Simulation summary

Calculations on BaSrMo2O8 (I-4) with PBEsol yield an optical birefringence (extraordinary minus ordinary) of 0.001.